Computed values

With r2SCAN, we obtain for ordered In0.5Al0.5P0.25Sb0.75 (010) (space group #8) (6.6 Å slab) an E_vac − E_CBM of 4.63 eV. With PBEsol+D3(BJ), we obtain for ordered HgS0.5Se0.5 (110) (space group #122) (10.6 Å slab) an E_vac − E_CBM of 5.00 eV. With HSE06, we obtain for a nanosheet of As2F12Mn (space group #2) (2 monolayers) an E_vac − E_CBM of 4.91 eV. With PBEsol, we obtain for a tellurium-on-selenium substitution (Te_Se) in a sheet of ordered NiSe0.5S1.5 (site fraction 1/6) (remark: doubtful) an E_vac − E_CBM of 5.00 eV.